MACE-MPA-0 (machine-learned potential) gives the (010) surface of PtCu5 in Cmmm (10.8 Å film) a surface energy γ of 1.46 J/m2. GGA-PBE predicts that Cu incorporated on the Zn sublattice (site 5 of 5) in MgZn5O6 in P1 (1 of 10 replaced) has an a-axis lattice constant of 3.283 Å, a cell length b of 5.269 Å, a length of lattice vector c of 8.717 Å, a mean distance between the dopant and its 4 nearest neighbours of 2.012 Å and a change in average atomic volume of -0.148 %. HSE06@PBE gives a 2D slab of Bi2Sb2Se3Te3 in Cm (3 monolayers) a calculated energy gap of 0.58 eV. DFT-LDA gives a neutral Cu vacancy in Cu3N in Pm-3m (32-atom cell, N-rich) a formation enthalpy of 1.03 eV. rev-vdW-DF2 gives a (110) slab of LiIrGa2 (ca. 8 Å thick, outermost lithium exchanged for cadmium) a WF of 4.36 eV. GGA-PBE predicts that Sn incorporated on the Nb sublattice in Li2TaNbO6 in R-3 (1 of 4 replaced) (remark: doubtful) has a net spin magnetic moment per cell of 0.001 Bohr magnetons and a maximum local spin moment of 0.000 Bohr magnetons. GGA-PBE gives a neutral S-on-Re antisite in ReSTe in I-4m2 (24-atom cell) (remark: doubtful) a net spin magnetic moment per cell of 0.444 Bohr magnetons and a maximum local spin moment of 0.128 Bohr magnetons. GGA-PBEsol predicts that Sb incorporated on the Ge sublattice (5-fold site) in LaRhGe3 in I4mm (16.7% Sb doping) has an electronic density of states near the Fermi level (within about 0.4 eV) of 0.335 states/eV per atom. GGA-PBE predicts that NaLiAl2Si4O12 in C2 (remark: doubtful: it includes the strain energy of another functional's geometry) has a ΔEf of -2.72 eV per atom. GGA-PBE gives the (010) face of Sc2Pt3Si2 in Pbam (slab thickness = 8.7 Å) a calculated energy gap of 0.00 eV. PW91 gives P incorporated on the C sublattice (next to 2 Hf and 4 Ta) in HfTa3C4 in Pm-3m (1 of 16 replaced) (remark: doubtful: it includes the strain energy of another functional's geometry) a substitution energy E_sub of 1.78 eV. DFT-LDA gives SiGe5N8 in Pm (remark: doubtful: it includes the strain energy of another functional's geometry) a mixing energy relative to Si3N4 and Ge3N4 in the P63/m structure of 10.47 meV/atom. GGA-PBEsol predicts that Pd5Au3 in I4/mmm has a density ρ of 15.13 g cm⁻³, a mean nearest-neighbour distance of 2.785 Å, an a-axis lattice constant of 5.571 Å, a length of lattice vector c of 7.943 Å, a mean bond length at the Au site for 12-fold coordination of 2.793 Å and a mean bond length at the Pd site for 12-fold coordination of 2.793 Å. GGA-PBE predicts that the (11-20) face of ScGaN2 in R-3m (slab thickness = 6.2 Å) has a calculated minimum vertical band gap of 1.151 eV. GGA-PBEsol predicts that In3GaAlAs5 in R3m has a polycrystalline shear modulus in the Voigt-Reuss-Hill approximation of 30.42 GPa, an E_VRH of 78.11 GPa, a c11 of 105.3 GPa, a c12 of 40.07 GPa, a c13 of 33.70 GPa and a c33 of 116.9 GPa. HSE gives K3P in P63/mmc a calculated energy gap of 0.80 eV. r2SCAN+D3(BJ) predicts that a sheet of InTe in R3m (2 layers) (remark: doubtful) has a valence band maximum below the vacuum level of 5.23 eV. DFT-LDA predicts that CuPt-ordered GaAlAs2 has a calculated minimum vertical band gap of 0.768 eV. PW91 gives the (010) face of Sn2Si3CGe4 in Cm (slab thickness = 7.8 Å) a calculated energy gap of 0.00 eV. r2SCAN+rVV10 predicts that V substituting for Mo (site 1 of 2) in CaPbMo2O8 in I-4 (1 in 4) has a substitution energy E_sub of 0.47 eV. GGA-PBE gives the (111) face of AuCu3-type YIn3 in Pm-3m (slab thickness = 10.7 Å) a WF of 3.94 eV. When GaSb (cubic, F-43m) is measured, the electron affinity is 4.06 eV (300 K). WC predicts that the (10-10) face of 2H-GaSb (slab thickness = 3.7 Å) has an electron affinity χ of 3.79 eV. GGA-PBEsol gives the (001) face of Zn2Al5 in C2/m (slab thickness = 8.3 Å) (remark: doubtful: it includes the strain energy of another functional's geometry) a surface energy γ of 1.09 J/m2. GGA-PBE gives zinc-blende SiGe in F-43m a volume of 22.0 Å³ per atom. GGA-PBEsol predicts that a neutral Mo-on-W antisite in WMoN2 in P63/mmc (relative to the pure elements, supercell of 32 atoms) has a formation enthalpy of -0.59 eV. SevenNet-0 (machine-learned potential) gives Ge2Si3 in C2/m a volume of 21.6 Å³ per atom. WC gives a neutral Ge vacancy (next to 3 Ge and 1 Sn) in SnGe3 in P63mc (Ge-rich environment, 32 atoms per supercell) (remark: doubtful: it includes the strain energy of another functional's geometry) a formation enthalpy of 1.33 eV. Experimentally, PbS (Fm-3m) has an electron affinity of 4.6 eV (300 K). GGA-PBE gives the (001) surface of galena (PbS) in Fm-3m (12.0 Å film) an electron affinity χ of 3.17 eV. rSCAN predicts that WGeSi in I4mm has an electronic density of states near the Fermi level (within about 0.2 eV) of 0.112 states/eV per atom. When Si3N4 (P31c) is measured, the formation enthalpy is -828.9 kJ/mol (α). WC predicts that α-Si3N4 (remark: doubtful: it includes the strain energy of another functional's geometry) has a ΔEf of -1.37 eV per atom. PBE+D3(BJ) predicts that a sheet of LaYGeI2 in R3m (3 layers) has a mean nearest-neighbour distance of 3.057 Å, a thickness d from the bottommost to the topmost atom of 28.49 Å and an avg. interlayer spacing of 10.59 Å. When Co (Fm-3m) is measured, the saturation moment per atom is 1.7 μB (fcc, bulk phase value). GGA-PBEsol predicts that face-centered cubic Co has a magnetic moment per atom of 1.66 μ_B/atom.